First-principles data

non-crystalline In–Ga–Zn oxide with [In]:[Ga]:[Zn] = 3:1:1, In atom (with a share of the trapped electrons; neighbours O at 2.01, 2.15, 2.17 and 2.36 Å; nearest metal Ga at 2.63 Å; 1.63 Å from the defect) at an O vacancy with one H 4.0 Å away (charge -1; as H on metal; the missing O was bonded to 2 In and 2 Zn; the metals nearest to the vacant site are Ga at 1.6 Å, In at 1.6 Å, Zn at 2.1 Å, Ga at 3.2 Å and Zn at 3.4 Å)
functional: HSE06 ΔSCF on r2SCAN geometries
remark: not checked against measurements; a learned potential made the glass; it may ionize in a larger cell; metals trap two of the electrons, and in HSE06 such forms are almost never as stable as charge +1; without the cell's charged background, about 0.2 eV higher per unit of positive charge
In 3d core-level binding energy shift relative to the In average in the defect-free film: -0.86 eV

amorphous In2O3, In atom (with a share of the trapped electrons; neighbours O at 2.22, 2.23, 2.23 and 2.33 Å; nearest metal In at 3.33 Å; 3.0 Å from the defect) at interstitial H (charge -1; as a hydroxyl; nearest metals In at 2.5 Å, In at 2.6 Å, In at 2.8 Å, In at 2.9 Å and In at 3.0 Å)
functional: HSE06 ΔSCF on r2SCAN geometries
remark: not checked against measurements; a learned potential made the glass; it may ionize in a larger cell; metals trap two of the electrons, and in HSE06 such forms are almost never as stable as charge +1; includes a lasting rearrangement of the glass; without the cell's charged background, about 0.2 eV higher per unit of positive charge
In 3d core-level binding energy shift relative to the In average in the defect-free film: -0.61 eV

non-crystalline In–Ga–Zn oxide with [In]:[Ga]:[Zn] = 5:1:3, In atom (neighbours O at 2.04, 2.20, 2.21, 2.35 and 2.43 Å; H at 1.89 Å; nearest metal Zn at 3.18 Å; 1.89 Å from the defect) at an O vacancy with one H 3.7 Å away (charge +1; as H on metal; the missing O was bonded to 3 In and 1 Zn; the metals nearest to the vacant site are Zn at 1.6 Å, In at 2.1 Å, In at 2.6 Å, Zn at 3.0 Å and In at 3.0 Å)
functional: r2SCAN ΔSCF
remark: not checked against measurements; a learned potential made the glass; without the cell's charged background, about 0.2 eV higher per unit of positive charge
In 3d core-level binding energy shift relative to the In average in the defect-free film: 0.15 eV

amorphous indium-zinc oxide (2:1 In:Zn), In atom (neighbours O at 2.04, 2.12, 2.14 and 2.36 Å; H at 1.81 Å; nearest metal In at 3.09 Å; 1.81 Å from the defect) at an O vacancy holding one H (charge +1; as H on metal; the missing O was bonded to 3 In; nearest metals In at 2.0 Å, In at 2.3 Å, In at 2.4 Å, In at 3.1 Å and In at 3.2 Å)
functional: HSE06 ΔSCF on r2SCAN geometries
remark: not checked against measurements; a learned potential made the glass; the structure isn't a minimum in HSE06; without the cell's charged background, about 0.2 eV higher per unit of positive charge
In 3d core-level binding energy shift relative to the In average in the defect-free film: 0.52 eV

non-crystalline In–Ga–Zn oxide with [In]:[Ga]:[Zn] = 2:3:1, In atom (with a share of the trapped electrons; neighbours O at 2.10, 2.12 and 2.15 Å; nearest metal In at 2.72 Å; 2.02 Å from the defect) at an O vacancy (charge 0; the missing O was bonded to 3 In; nearest metals In at 1.8 Å, In at 2.0 Å, In at 2.5 Å, Zn at 3.4 Å and Ga at 3.5 Å)
functional: LAK ΔSCF on r2SCAN geometries
remark: not checked against measurements; a learned potential made the glass
In 3d core-level binding energy shift relative to the In average in the defect-free film: -0.28 eV

amorphous indium-gallium oxide (1:2 In:Ga), In atom (neighbours O at 2.03, 2.11, 2.13, 2.18 and 2.19 Å; nearest metal Ga at 3.18 Å; 2.44 Å from the defect) at an O vacancy (charge +2; the missing O was bonded to 2 In and 2 Ga; nearest metals Ga at 2.3 Å, In at 2.4 Å, Ga at 2.4 Å, In at 2.4 Å and Ga at 3.3 Å)
functional: HSE06 ΔSCF on r2SCAN geometries
remark: not checked against measurements; a learned potential made the glass; without the cell's charged background, about 0.2 eV higher per unit of positive charge
In 3d core-level binding energy shift relative to the In average in the defect-free film: 0.13 eV

non-crystalline In–Ga–Zn oxide with [In]:[Ga]:[Zn] = 4:1:1, In atom (with a share of the trapped electrons; neighbours O at 2.10, 2.12, 2.21 and 2.25 Å; H at 2.35 Å; nearest metal In at 2.99 Å; 1.93 Å from the defect) at an O vacancy with one H 2.5 Å away (charge -1; as H on metal; the missing O was bonded to 4 In; the metals nearest to the vacant site are In at 1.9 Å, In at 2.0 Å, In at 2.0 Å, In at 2.4 Å and In at 3.7 Å)
functional: LAK ΔSCF on r2SCAN geometries
remark: not checked against measurements; a learned potential made the glass; the structure isn't a minimum in HSE06; it may ionize in a larger cell; metals trap two of the electrons, and in HSE06 such forms are almost never as stable as charge +1; includes a lasting rearrangement of the glass; without the cell's charged background, about 0.2 eV higher per unit of positive charge
In 3d core-level binding energy shift relative to the In average in the defect-free film: -0.08 eV

amorphous indium-gallium oxide (2:1 In:Ga), In atom (with a share of the trapped electrons; neighbours O at 2.11, 2.16, 2.31 and 2.48 Å; nearest metal Ga at 2.65 Å; 1.61 Å from the defect) at an O vacancy holding one H (charge -1; as H on metal; the missing O was bonded to 2 In and 1 Ga; nearest metals In at 1.6 Å, Ga at 1.8 Å, In at 2.2 Å, In at 3.5 Å and In at 3.5 Å)
functional: r2SCAN ΔSCF
remark: not checked against measurements; a learned potential made the glass; it may ionize in a larger cell; metals trap two of the electrons, and in HSE06 such forms are almost never as stable as charge +1; without the cell's charged background, about 0.2 eV higher per unit of positive charge
In 3d core-level binding energy shift relative to the In average in the defect-free film: -0.47 eV

amorphous In-Ga-Zn oxide (In:Ga:Zn = 1:3:2), In atom (neighbours O at 2.03, 2.14, 2.16, 2.23 and 2.24 Å; nearest metal Ga at 2.95 Å; 2.18 Å from the defect) at an O vacancy (charge +2; the missing O was bonded to 2 In and 1 Ga; nearest metals In at 2.2 Å, Ga at 2.8 Å, In at 3.0 Å, Zn at 3.2 Å and Ga at 3.3 Å)
functional: r2SCAN ΔSCF
remark: not checked against measurements; a learned potential made the glass; without the cell's charged background, about 0.2 eV higher per unit of positive charge
In 3d core-level binding energy shift relative to the In average in the defect-free film: 0.63 eV

amorphous indium-zinc oxide (1:3 In:Zn), In atom (neighbours O at 2.11, 2.15 and 2.26 Å; H at 1.84 and 1.87 Å; nearest metal In at 3.18 Å; 1.74 Å from the defect) at an O vacancy holding two H (charge 0; as two H on metals; the missing O was bonded to 3 In and 1 Zn; nearest metals In at 1.7 Å, Zn at 2.3 Å, In at 2.4 Å, In at 2.7 Å and In at 3.6 Å)
functional: LAK ΔSCF on r2SCAN geometries
remark: not checked against measurements; a learned potential made the glass
In 3d core-level binding energy shift relative to the In average in the defect-free film: 0.00 eV

amorphous In-Zn oxide (In:Zn = 5:1), In atom (neighbours O at 2.14, 2.15, 2.16 and 2.26 Å; H at 1.79 Å; nearest metal Zn at 3.04 Å; 1.79 Å from the defect) at an O vacancy holding one H (charge +1; as H on metal; the missing O was bonded to 4 In; nearest metals In at 2.0 Å, In at 2.4 Å, In at 2.4 Å, In at 2.9 Å and In at 3.4 Å)
functional: r2SCAN ΔSCF
remark: not checked against measurements; a learned potential made the glass; without the cell's charged background, about 0.2 eV higher per unit of positive charge
In 3d core-level binding energy shift relative to the In average in the defect-free film: 0.18 eV

amorphous InGaZnO4 of low density (5.24 g/cm³), In atom (neighbours O at 2.09, 2.10, 2.11, 2.24 and 2.42 Å; nearest metal Ga at 3.05 Å; 3.4 Å from the defect) at interstitial H (charge +1; as a hydroxyl; nearest metals Zn at 2.4 Å, Zn at 2.4 Å, Zn at 2.7 Å, In at 2.8 Å and Ga at 2.9 Å)
functional: r2SCAN ΔSCF
remark: not checked against measurements; a learned potential made the glass; includes a lasting rearrangement of the glass; without the cell's charged background, about 0.2 eV higher per unit of positive charge
In 3d core-level binding energy shift relative to the In average in the defect-free film: 0.34 eV

amorphous In-Ga-Zn oxide (In:Ga:Zn = 3:2:1), In atom (with a share of the trapped electrons; neighbours O at 2.16, 2.18, 2.22, 2.33 and 2.50 Å; nearest metal In at 2.90 Å; 1.94 Å from the defect) at an O vacancy (charge 0; the missing O was bonded to 3 In; nearest metals In at 1.9 Å, In at 1.9 Å, In at 2.5 Å, In at 3.0 Å and Ga at 3.4 Å)
functional: LAK ΔSCF on r2SCAN geometries
remark: not checked against measurements; a learned potential made the glass
In 3d core-level binding energy shift relative to the In average in the defect-free film: -0.32 eV

non-crystalline In–Ga–Zn oxide with [In]:[Ga]:[Zn] = 3:1:2, In atom (neighbours O at 2.04, 2.08, 2.18, 2.22 and 2.28 Å; nearest metal Zn at 3.14 Å; 2.27 Å from the defect) at an O vacancy (charge +2; the missing O was bonded to 4 In; nearest metals In at 2.3 Å, In at 2.4 Å, In at 2.5 Å, In at 2.6 Å and Ga at 3.5 Å)
functional: HSE06 ΔSCF on r2SCAN geometries
remark: not checked against measurements; a learned potential made the glass; without the cell's charged background, about 0.2 eV higher per unit of positive charge
In 3d core-level binding energy shift relative to the In average in the defect-free film: 0.62 eV

non-crystalline In–Ga–Zn oxide with [In]:[Ga]:[Zn] = 2:1:3, In atom (neighbours O at 2.10, 2.11, 2.15, 2.27 and 2.41 Å; H at 1.90 Å; nearest metal In at 3.17 Å; 1.9 Å from the defect) at an O vacancy holding one H (charge -1; as H on metal; the missing O was bonded to 2 In and 2 Zn; nearest metals In at 2.2 Å, In at 2.3 Å, Zn at 2.4 Å, Ga at 2.9 Å and Zn at 3.0 Å)
functional: HSE06 ΔSCF on r2SCAN geometries
remark: not checked against measurements; a learned potential made the glass; it may ionize in a larger cell; metals trap two of the electrons, and in HSE06 such forms are almost never as stable as charge +1; without the cell's charged background, about 0.2 eV higher per unit of positive charge
In 3d core-level binding energy shift relative to the In average in the defect-free film: -0.34 eV

amorphous indium-gallium oxide (1:5 In:Ga), In atom (with a share of the trapped electrons; neighbours O at 2.14, 2.31, 2.38, 2.38 and 2.39 Å; nearest metal Ga at 2.66 Å; 1.99 Å from the defect) at an O vacancy (charge 0; the missing O was bonded to 1 In and 2 Ga; nearest metals Ga at 1.4 Å, In at 2.0 Å, Ga at 2.7 Å, Ga at 2.9 Å and Ga at 3.3 Å)
functional: r2SCAN ΔSCF
remark: not checked against measurements; a learned potential made the glass
In 3d core-level binding energy shift relative to the In average in the defect-free film: -0.32 eV

non-crystalline In–Ga–Zn oxide with [In]:[Ga]:[Zn] = 10:1:1, In atom (with a share of the trapped electrons; neighbours O at 2.25, 2.26, 2.26 and 2.36 Å; nearest metal Zn at 3.04 Å; 1.9 Å from the defect) at an O vacancy with one H 2.6 Å away (charge -1; as H on metal; the missing O was bonded to 3 In; the metals nearest to the vacant site are In at 1.9 Å, In at 2.2 Å, In at 2.3 Å, In at 2.9 Å and Zn at 3.2 Å)
functional: HSE06 ΔSCF on r2SCAN geometries
remark: not checked against measurements; a learned potential made the glass; it may ionize in a larger cell; metals trap two of the electrons, and in HSE06 such forms are almost never as stable as charge +1; without the cell's charged background, about 0.2 eV higher per unit of positive charge
In 3d core-level binding energy shift relative to the In average in the defect-free film: -0.23 eV

a-SiO₂/a-InGaZnO₄ stack (model 2), In atom (bonded to 1 H at 1.91 Å and 5 O at 2.08 to 2.37 Å; bonded to the added H; 2.6 Å into the amorphous InGaZnO4 from the interface) at an O vacancy with added H (charge +1; 1.0 Å into the amorphous InGaZnO4 from the interface) in a stack
functional: HSE06 ΔSCF
remark: atoms' shifts narrowly missed their lab check; one small model of the interface; includes a wider rearrangement of the stack
ΔBE (In 3d, same atom, with defect minus without): 0.43 eV

non-crystalline In–Ga–Zn oxide with [In]:[Ga]:[Zn] = 2:1:1, In atom (with a share of the trapped electrons; neighbours O at 2.11, 2.13, 2.26, 2.42 and 2.47 Å; nearest metal In at 2.79 Å; 2.28 Å from the defect) at an O vacancy holding one H (charge -1; as H on metal; the missing O was bonded to 3 In and 1 Zn; nearest metals In at 1.8 Å, In at 2.1 Å, Zn at 2.2 Å, In at 2.3 Å and Ga at 3.2 Å)
functional: HSE06 ΔSCF on r2SCAN geometries
remark: not checked against measurements; a learned potential made the glass; it may ionize in a larger cell; metals trap two of the electrons, and in HSE06 such forms are almost never as stable as charge +1; without the cell's charged background, about 0.2 eV higher per unit of positive charge
In 3d core-level binding energy shift relative to the In average in the defect-free film: -0.57 eV

amorphous indium-gallium oxide (3:1 In:Ga), In atom (with a share of the trapped electrons; neighbours O at 2.15, 2.19, 2.23, 2.25 and 2.51 Å; nearest metal Ga at 2.87 Å; 5.15 Å from the defect) at interstitial H (charge -1; as a hydroxyl; nearest metals In at 2.4 Å, In at 2.6 Å, In at 2.8 Å, In at 2.8 Å and In at 3.5 Å)
functional: r2SCAN ΔSCF
remark: not checked against measurements; a learned potential made the glass; it may ionize in a larger cell; metals trap two of the electrons, and in HSE06 such forms are almost never as stable as charge +1; includes a lasting rearrangement of the glass; without the cell's charged background, about 0.2 eV higher per unit of positive charge
In 3d core-level binding energy shift relative to the In average in the defect-free film: -0.62 eV

HfO₂ on In₃GaZn₂O₈ (both amorphous), In atom (bonded to 5 O at 2.05 to 2.25 Å; 2.4 Å from the defect's centre; 4.4 Å into the amorphous In3GaZn2O8 from the interface) at interstitial H (charge +1; 6.2 Å into the amorphous In3GaZn2O8 from the interface) in a stack
functional: PBEsol ΔSCF on HSE06 geometries
remark: atoms' shifts narrowly missed their lab check; one small model of the interface
In 3d binding energy shift relative to the average inside the defect-free amorphous In₃GaZn₂O₈: 0.40 eV
initial-state In 3d CLS vs. the mean line of the defect-free a-In₃GaZn₂O₈ interior: 0.46 eV
final-state relaxation component of the indium 3d photoemission shift from the average line inside the amorphous In₃GaZn₂O₈ before the defect is introduced: -0.06 eV

amorphous indium-zinc oxide (1:1 In:Zn), In atom (neighbours O at 2.12, 2.15, 2.15, 2.17 and 2.19 Å; nearest metal Zn at 3.26 Å), sample 7, generated by quenching, no defect introduced
functional: HSE06 ΔSCF on r2SCAN geometries
remark: not checked against measurements; a learned potential made the glass
In 3d core-level binding energy shift relative to the In average in the defect-free film: -0.15 eV

HfO₂ on InGa₃Zn₂O₈ (both amorphous), In atom (bonded to 5 O at 2.04 to 2.34 Å; 2.9 Å from the defect's centre; 3.6 Å into the amorphous InGa3Zn2O8 from the interface) at C on O's site with added H (charge +7; 2.9 Å into the amorphous InGa3Zn2O8 from the interface) in a stack
functional: PBEsol ΔSCF on HSE06 geometries
remark: atoms' shifts narrowly missed their lab check; one small model of the interface; includes a wider rearrangement of the stack; an unsure alignment; atoms move off their sites
In 3d binding energy shift relative to the average inside the defect-free amorphous InGa₃Zn₂O₈: 0.63 eV
initial-state In 3d CLS vs. the mean line of the defect-free a-InGa₃Zn₂O₈ interior: 0.58 eV
final-state relaxation component of the indium 3d photoemission shift from the average line inside the amorphous InGa₃Zn₂O₈ before the defect is introduced: 0.05 eV

zinc-blende CdTe (F-43m), Cl on Te's site next to In on Cd's site, charge 0, atom: In with 3 Te at 3.10 Å and 1 Cl at 3.31 Å, part of the defect
functional: HSE06 ΔSCF on r2SCAN geometries
remark: such values missed their lab check, which had only other elements
In 3d BE shift referenced to the indium-on-cadmium defect with charge +1: -1.33 eV

non-crystalline In–Ga–Zn oxide with [In]:[Ga]:[Zn] = 1:4:1, In atom (neighbours O at 2.07, 2.09, 2.15, 2.25, 2.30, 2.35 and 2.50 Å; nearest metal Ga at 3.00 Å), sample 5, generated by quenching, no defect introduced
functional: r2SCAN ΔSCF
remark: not checked against measurements; a learned potential made the glass
In 3d core-level binding energy shift relative to the In average in the defect-free film: -0.50 eV

non-crystalline In–Ga–Zn oxide with [In]:[Ga]:[Zn] = 1:1:2, In atom (with a share of the trapped electrons; neighbours O at 2.11, 2.12, 2.25 and 2.44 Å; nearest metal Ga at 2.67 Å; 4.56 Å from the defect) at interstitial H (charge -1; as a hydroxyl; nearest metals Zn at 2.5 Å, Zn at 2.6 Å, Zn at 2.6 Å, Zn at 2.6 Å and In at 2.7 Å)
functional: r2SCAN ΔSCF
remark: not checked against measurements; a learned potential made the glass; it may ionize in a larger cell; metals trap two of the electrons, and in HSE06 such forms are almost never as stable as charge +1; includes a lasting rearrangement of the glass; without the cell's charged background, about 0.2 eV higher per unit of positive charge
In 3d core-level binding energy shift relative to the In average in the defect-free film: -0.30 eV

amorphous In-Ga oxide (In:Ga = 1:1), In atom (neighbours O at 2.06, 2.10, 2.16 and 2.21 Å; H at 1.80 Å; nearest metal Ga at 3.14 Å; 1.8 Å from the defect) at an O vacancy holding two H (charge 0; as two H on metals; the missing O was bonded to 3 In and 1 Ga; nearest metals In at 1.9 Å, In at 2.1 Å, Ga at 2.4 Å, In at 2.5 Å and In at 3.9 Å)
functional: LAK ΔSCF on r2SCAN geometries
remark: not checked against measurements; a learned potential made the glass
In 3d core-level binding energy shift relative to the In average in the defect-free film: -0.20 eV

amorphous In-Ga-Zn oxide (In:Ga:Zn = 1:2:1), In atom (with a share of the trapped electrons; neighbours O at 2.19 and 2.26 Å; nearest metal Zn at 2.93 Å; 2.32 Å from the defect) at an O vacancy holding one H (charge -1; as H on metal; the missing O was bonded to 1 In and 2 Zn; nearest metals Zn at 1.7 Å, Zn at 1.9 Å, In at 2.3 Å, Ga at 3.3 Å and Ga at 3.7 Å)
functional: r2SCAN ΔSCF
remark: not checked against measurements; a learned potential made the glass; metals trap two of the electrons, and in HSE06 such forms are almost never as stable as charge +1; without the cell's charged background, about 0.2 eV higher per unit of positive charge
In 3d core-level binding energy shift relative to the In average in the defect-free film: 0.01 eV